First-principles data

| Formula | Symmetry | Case | Functional | Remark | Result |
|---|---|---|---|---|---|
| orthorhombic W<sub>3</sub>Ge<sub>2</sub>Si<sub>4</sub> | Fmm2 | (010) slab, film 6.9 angstroms in thickness | rev-vdW-DF2 | - | workfunction 4.58 eV |
| In3Al3SbP2As3 | P31m | (10-10) surface, 6.2 Å film | DFT-PBEsol | - | surface energy per unit area 0.64 J/m^2 |
| Ga-I | - | - | r2SCAN+D3(BJ) | - | density of electronic states g(E) within roughly 0.2 eV on either side of the Fermi level 0.190 states/eV per atom |
| orthorhombic Fe<sub>2</sub>Co | Fmmm | (100) slab, film 7.0 angstroms in thickness | DFT (LDA) | doubtful: it includes the strain energy of another functional's geometry | surface energy per unit area 3.50 J/m^2 |
| zircon-type ScAsO<sub>4</sub> | I4<sub>1</sub>/amd | - | DFT-PBEsol | - | ε(0) 13.2 |
| Sr2CoMnO5 | P4/mmm | - | DFT-r2SCAN | - | net magnetization 0.71 μB/atom |
| β-tin Si | I4<sub>1</sub>/amd | - | DFT (LDA) | - | density of electronic states g(E) within roughly 0.2 eV on either side of the Fermi level 0.353 states/eV per atom; average band velocity magnitude at E<sub>F</sub> 12.61 10⁵ m/s |
| orthorhombic PtGe | - | (001) slab, film 9.2 angstroms in thickness | DFT (LDA) | doubtful: it includes the strain energy of another functional's geometry | surface energy per unit area 1.47 J/m^2 |
| WVO4 | Cmmm | - | WC | - | net magnetization 0.35 μB/atom |
| rhombohedral CoNiSi<sub>4</sub> | R-3m | neutral silicon on the cobalt site, supercell of 24 atoms | DFT-PBEsol | - | density of electronic states g(E) within roughly 0.4 eV on either side of the Fermi level 0.259 states/eV per atom |
| orthorhombic Sb<sub>2</sub>SeSI<sub>2</sub> | Pmc2<sub>1</sub> | - | PBE+D3(BJ) | - | mean interatomic distance between sulfur and its 3 nearest neighbouring atoms 2.638 Å |
| chalcopyrite AgGaS<sub>2</sub> | I-42d | (110) slab, film 4.0 angstroms in thickness | DFT (LDA) | - | ionization energy 6.41 eV |